rev-vdW-DF2 run on SiH₃Cl/NbSi₂(101̄2) (Si-terminated, Si precoverage 13.7 nm⁻²), surface cell area 1.53 nm² (remark: this method missed its lab check on clean surfaces; an adsorbed state may be short-lived; the layer has a lower arrangement that the search missed; it binds differently on the clean surface) finished: change in adsorption energy relative to the clean surface (positive = weaker binding) = 0.61 eV
PBEsol on HSE06 geometries run on MgO (Fm-3m), Na on Mg's site next to interstitial H, charge -1, spin 1/2, about C3v symmetry, nucleus: Mg with 1 H at 1.86 Å and 6 O at 2.09 to 2.19 Å, 1.86 Å from the atom with the most spin, mean of 3 alike (remark: this charge is never the stable one; the isotropic part lacks core polarization) finished: ²⁵Mg isotropic hyperfine coupling constant = 0.04 MHz, anisotropic ²⁵Mg hyperfine coupling constant b (A∥ = a + 2b) = -0.76 MHz
HSE06 on r2SCAN geometries run on a-In–Ga–Zn–O with cation ratio In:Ga:Zn = 1:1:2, Zn atom (bonded to 3 O; to 4 O without the defect; 3.37 Å from the defect) at an O vacancy holding one H (charge -1; as H on metal; the missing O was bonded to 1 In, 1 Ga and 1 Zn; nearest metals Ga at 1.7 Å, In at 2.2 Å, Zn at 2.4 Å, Zn at 3.1 Å and Zn at 3.2 Å) (remark: such values missed their lab check; a learned potential made the glass; it may ionize in a larger cell; metals trap two of the electrons, and in HSE06 such forms are almost never as stable as charge +1) finished: ⁶⁷Zn NMR quadrupolar coupling parameter C_Q = -11.7 MHz
RPBE on rescaled r2SCAN geometries run on IrO₂ (iridium dioxide) (P4₂/mnm), S bound to the Ir vacancy, S neighboring 3 O, incl. Ir vacancy formation, μ_S from H₂S with H₂ as product, μ_Ir from pure Ir (remark: not checked against measurements) finished: E_sol (no ZPE) = 2.87 eV, solution energy with zero-point vibrational energy (ZPVE) evaluated at the r2SCAN level = 2.81 eV
RPBE//r2SCAN+rVV10 run on Pd(111) with 3.8 Br per nm² on its terrace, etch step *PdBr + *Br → PdBr2(g) (the Pd is an adatom, and takes Br from the terrace), 1.05 nm² cell (remark: not checked against measurements; its electronic state is in doubt; the open-shell product is less sure) finished: energy of reaction with the products at infinite separation = 1.63 eV, desorption energy (E_des) of the gas-phase product = 1.98 eV, energy cost of releasing the gaseous product from its lowest adsorbed form found = 2.09 eV
HSE06 (partly with r2SCAN force constants) + T-matrix run on monoclinic gallia, Al interstitial defect, charge state +3 (remark: not checked against measurements; the defect's scattering is probably a little low; a charged defect's resonance can depend on the cell's size) finished: lowest-lying phonon scattering resonance frequency, phase-shift derived, sharp or broad = 2.7 THz
r2SCAN+rVV10 run on OH-terminated α-Al₂O₃(0001) with 15.3 bridging OH nm⁻², gain peak (mostly the O-H stretch of hydrogen-bonded OH bonded to two Al; the lower in wavenumber of 2 such) in the infrared difference spectrum (after less before, reacting groups only, field normal to the surface, 20 cm-1 line width) of the step O-H* + Si(nPr)Cl3 → O-Si(nPr)Cl2* + HCl, cell area 1.4 nm² (remark: such values missed their lab check in r2SCAN+rVV10; the product may have lower forms) finished: harmonic vibrational frequency = 3752 cm^-1
r2SCAN+rVV10 run on Ce-doped layered hexagonal Zn₀.₆₇Mg₀.₃₃O with charge-compensating cation vacancies (Ce on 4.17%, vacancies on 4.17% of cation sites), layers held flat, cell and ions relaxed to zero stress, single Zn₂₈Mg₁₆Ce₂O₄₈ SQS cell finished: O effective coordination number = 4.4, average bond length of O = 2.033 angstrom
LAK with a full core hole on r2SCAN geometries run on amorphous In-Ga oxide (In:Ga = 1:1), O atom (of those within 4 Å) whose 1s level changes most at an O vacancy (charge 0) (remark: such values missed their lab check; a learned potential made the glass; some sites may ionize in a larger cell; some sites aren't minima in HSE06; some sites include a lasting rearrangement of the glass) finished: E_centroid (O K-edge XAS, 528–548 eV, 1 eV broadening, calibrated to expt. ZnO peak, avg. of the 3 sites bonded to 3 In + 1 Ga) = 538.29 eV, E_centroid (O K-edge XAS, 528–548 eV, 1 eV broadening, calibrated to expt. ZnO peak, avg. of the 5 sites bonded to 1 In + 2 Ga) = 538.99 eV, O K-edge onset shift relative to the same atom without the defect, averaged over 32 sites = -0.32 eV, shift of the O K-edge absorption threshold with respect to the same atom in the absence of the defect, minimum across 32 sites = -1.28 eV, O K-edge absorption onset shift relative to the same atom without the defect, maximum over 32 sites = 0.43 eV, 1σ scatter of the energy shift of the O K-edge XAS onset over 32 sites = 0.34 eV
rev-vdW-DF2 run on ScCp3 adsorbed on Al/Sc-terminated Al3Sc(111) precovered with 15.3 Al per nm², surface cell area 2.03 nm² (remark: the surface itself rearranges) finished: shortest interfacial C–Al bond, adsorbate C to surface Al = 2.23 angstrom, longest Sc–C bond in the adsorbed species = 2.50 angstrom, largest C-C bond length inside the adsorbate = 1.45 angstrom
r2SCAN run on a-In–Ga–Zn–O with cation ratio In:Ga:Zn = 3:1:1, O atom (bonded to 2 In and 1 Ga; 2.95 Å from the defect) at an O vacancy holding two H (charge +2; as one H on metal and a hydroxyl; the missing O was bonded to 3 In and 1 Zn; nearest metals In at 2.1 Å, In at 2.2 Å, Zn at 2.7 Å, In at 2.7 Å and Zn at 2.9 Å) (remark: not checked against measurements; a learned potential made the glass; without the cell's charged background, about 0.2 eV higher per unit of positive charge; with the core hole its sign may differ) finished: O 1s binding energy shift without final-state effects, relative to the O average in the defect-free film = -0.31 eV, defect-induced initial-state shift in the O 1s binding energy of the same atom = 0.03 eV
r2SCAN run on W(001)/orthorhombic Hf₀.₅Zr₀.₅O₂/W(001) stack with 6.0 extra O atoms per nm², added F atom (bonded to 2 Zr at 2.05 to 2.13 Å with an angle of 133°; 2.4 Å into the orthorhombic Hf0.5Zr0.5O2 from the electrode's outer plane that the polarization points towards) at F on O's site (2.4 Å into the orthorhombic Hf0.5Zr0.5O2 from the electrode's outer plane that the polarization points towards) in a stack (remark: one small model of the interface; the stack has a lower, rebuilt form) finished: ground-state Bader charge of F = -0.79 e, number of screening electrons drawn onto the core-hole atom in states within roughly 1 eV of the Fermi energy = 0.00
optB88-vdW//rev-vdW-DF2 run on CoCl₂ adsorbed on (100)-oriented, Co/Si-terminated CoSi after prior adsorption of 8.5 Cl atoms per nm², surface cell area 1.17 nm² (remark: the same calculation in rev-vdW-DF2 missed its lab check on clean surfaces; the surface itself rearranges; the layer rearranges into a higher form than its reference, and a lower one may exist; an adsorbed state may be short-lived) finished: surface binding energy of the adsorbate, E_b (negative if bound) = -0.77 eV, change in adsorption energy relative to the clean surface (positive = weaker binding) = 3.08 eV
rev-vdW-DF2 run on NiCl* on I-precovered Ni-terminated δ-Ni₂Si(100) (cell axes ordered b < a < c, 5.7 I per nm²), surface cell area 1.05 nm² finished: shortest interfacial Ni–Si bond, adsorbate Ni to surface Si = 2.33 angstrom, shortest Ni_ads–Ni_surf distance = 2.57 angstrom, shortest interfacial Cl–Ni bond, adsorbate Cl to surface Ni = 2.23 angstrom, r(Ni–Cl) within the adsorbate = 2.42 angstrom
r2SCAN+rVV10 on rev-vdW-DF2 geometries run on bare (110)-oriented tantalum surface, ordered monolayer of the alcohol C8H18O (R-OH → RO* + ½ H2, R = octyl), areal density 4.35 nm⁻², 1-molecule supercell (remark: not checked against measurements) finished: monolayer formation energy per molecule from the uncoated substrate and the vapor (negative values favorable) = -2.98 eV, work function of the bare surface = 5.01 eV
RPBE ΔSCF on r2SCAN+rVV10 geometries run on clean TiN(100), surface Ti atom (bonded to 5 N, and to C of the adsorbate; 0.1 Å above the adsorbate-free surface's top heavy atom) beside the adsorbed product of the step AlEt3 → AlEt2* + Et*, surface coverage 0.86 nm⁻² (remark: its lab check passed, but had no case like this; its calibration, in a metal, may not carry over; the product may have lower forms) finished: Ti 2p3/2 binding energy (referenced to the Fermi level, calibrated to one measured line) = 455.00 eV